When an In substitutional on Mg in Mg₄YPt₂ [No. 136] (1/32 substitution) is calculated with PBEsol, the ΔE_sub is -0.19 eV. We ran r2SCAN+rVV10 on the (100) face of ZrTiCu [No. 129] (6.1 Å thick) and found that its surface energy σ is 2.33 J/m². We ran r2SCAN+D3(BJ) on HfTe [P4/nmm] and found that its DOS near EF (about ±0.2 eV) is 0.557 states/eV per atom and its average vF is 3.513 10⁵ m/s. We ran HSE12s on a neutral Ru-site vacancy in a sheet of Ag₂RuBr₆ (36-atom supercell) (remark: doubtful) and found that its E_vac − E_CBM is 6.30 eV. When a Rh substitutional on Ta in wolframite-type GaTaO₄ (1/4 substitution) is calculated with PBEsol, the net μ_spin per cell is 2 Bohr magnetons and the maximum site-projected spin moment is 0.741 Bohr magnetons. We ran r2SCAN on the (11-20) surface of BaRh2Zn [R3m] (4.4 Å film) and found that its computed VBM–CBM gap is 0.00 eV. When LaCoPdP₂ [No. 67] is calculated with r2SCAN, the a-axis length is 5.872 angstrom, the cell length b is 5.892 angstrom and the unit cell dimension c is 9.399 angstrom. When the (11-20) face of CdIn₄P₄Se [No. 160] (4.2 Å thick) is calculated with HSE12, the computed minimum direct energy gap is 2.746 eV. We ran HSE06+D3 on an atomically thin sheet of Li₂PtBr₆ [No. 162] (1L) and found that its mean NN distance is 2.522 angstrom, its geometric thickness (center to center of the outermost atoms) is 2.882 angstrom and its a-axis length is 6.551 angstrom. We ran r2SCAN on a neutral Rh-site vacancy (site 2 of 5) in CrFeRh₁₄ [No. 123] (32-atom supercell, elemental reference states) and found that its energy of formation is 1.58 eV. We ran SOGGA on the (110) surface of TiRuO3 [P21/m] (10.8 Å film) and found that its computed minimum direct energy gap is 0.471 eV. When Ga5Al3N5P3 [P3m1] is calculated with r2SCAN, the DOS near EF (about ±0.4 eV) is 0.049 states/eV per atom. We ran HISS on the (0001) face of Ba₃RuN₃ [No. 176] (10.9 Å thick) and found that its ionization potential is 2.26 eV. We ran r2SCAN on IrPd₃In₄ [No. 123] and found that its DOS near EF (about ±0.4 eV) is 0.309 states/eV per atom. We ran r2SCAN+rVV10 on a neutral Ge-site vacancy in a sheet of CuGeO₃ (30-atom supercell) (remark: not the ground state; doubtful) and found that its E_vac − E_CBM is 6.53 eV. We ran HSE06+SOC on In substituting for W in a sheet of WMoSSe3 (1 in 6) and found that its maximum site-projected spin moment is 0.617 Bohr magnetons and its largest orbital moment magnitude on any atom is 0.014 Bohr magnetons. When an atomically thin sheet of Ta₂CrS₆ [No. 12] (1L) is calculated with rVV10, the net magnetic moment μ is 0.27 μB per atom. When a neutral Te-on-Zn antisite defect (site 4 of 5) in CdZn₅S₄Te₂ [No. 156] (36-atom supercell, elemental reference states) is calculated with PET-MAD-S 1.6 (machine-learned potential), the energy of formation is 3.42 eV. We ran r2SCAN on a neutral As-on-Se antisite defect in La₄As₃Se [No. 13] (32-atom supercell) and found that its mean outward relaxation of the nearest neighbours around the defect is -0.044 angstrom and its maximum change in position of a host atom is 0.051 angstrom. When the (100) surface of BaIrGe [P4/nmm] (4.2 Å film) is calculated with LDA (remark: doubtful: it includes the strain energy of another functional's geometry), the surface energy σ is 1.03 J/m². When a Ti substitutional on Hf (site 1 of 2) in Hf₂ZrVSe₈ [No. 10] (1/4 substitution) is calculated with rVV10, the DOS near EF (about ±0.4 eV) is 0.293 states/eV per atom, the spin polarization around the Fermi energy is 53.95 %, the net μ_spin per cell is 2.156 Bohr magnetons and the maximum site-projected spin moment is 1.204 Bohr magnetons. We ran r2SCAN on Ni substituting for Rh in Hf2RhAl3 [R-3m] (1 in 4) and found that its ΔE_sub is 0.99 eV. When a neutral Pb-site vacancy (site 6 of 6) in Pb₃SnS₃Se [No. 8] (48-atom supercell, elemental reference states) is calculated with optB88-vdW, the energy of formation is 2.13 eV. We ran PBEsol on the (101) surface of CaZn4Al2 [I4/mmm] (12.3 Å film) (remark: doubtful) and found that its DOS near EF (about ±0.2 eV) is 0.453 states/eV per atom. We ran r2SCAN on a neutral Ta vacancy in Ti5Ta2Pd [Fmm2] (32-atom cell) and found that its DOS near EF (about ±0.4 eV) is 1.292 states/eV per atom. We ran LDA on the (100) face of CrB-type VB (6.0 Å thick) and found that its work function is 4.48 eV. We ran r2SCAN on CuI₂Br [No. 11] and found that its hole conductivity effective mass (directional harmonic mean) is 1.385 mₑ, its G_VRH is 8.66 GPa, its Young's modulus E in the Hill approximation is 21.88 GPa, its ν (Hill average) is 0.263, its speed of sound (longitudinal, polycrystalline) is 2.312 km s⁻¹ and its transverse sound velocity vt of the polycrystalline aggregate is 1.310 km s⁻¹. We ran DD-RSH-CAM on an I substitutional on Se (site 1 of 3) in Cs₂GeSe₃ [No. 12] (1/18 substitution) and found that its computed energy gap between occupied and unoccupied states is 1.696 eV, its net μ_spin per cell is 1 Bohr magnetons and its maximum site-projected spin moment is 0.151 Bohr magnetons. When Zr₃Fe₂Rh [No. 123] is calculated with r2SCAN, the computed VBM–CBM gap is 0.00 eV. We ran PET-OMAD-S (machine-learned potential) on the (101) face of ZrTiSn [No. 129] (10.6 Å thick) and found that its surface energy σ is 2.03 J/m². When the (001) face of AuAl₈ [No. 139] (6.0 Å thick) is calculated with r2SCAN, the mean NN distance is 2.784 angstrom, the film thickness measured between the outermost atomic centers is 4.277 angstrom and the shortest interatomic distance is 2.696 angstrom. When a (100) film of MgPt2In (about 8 Å thick ({110} on the underlying tetragonal axes), with Cd for the outermost In) is calculated with PBEsol, the work function is 4.30 eV.